Hf2Be17 in R-3m, Ta on the Hf site, 1/4 substitution
functional: DFT (r2SCAN)
unit-cell parameter a: 7.436 Å
cell parameter along the c axis: 10.84 Å
mean dopant–neighbour distance over the 19 closest atoms: 2.718 Å
lattice volume change on a per-atom basis: -1.366 %

Nb8As3P5 in Amm2
functional: hybrid DFT (HSE06)
theoretical occupied-unoccupied gap: 0.000 eV

Nb2Se in C2/m, (100) surface, 6.9 Å film
functional: vdW-DF-cx
vacuum work function: 3.65 eV

InHBr in C2/m, (010) surface, 13.1 Å film
functional: DFT (LDA)
remark: doubtful: it includes the strain energy of another functional's geometry
specific surface energy: 0.17 J/m²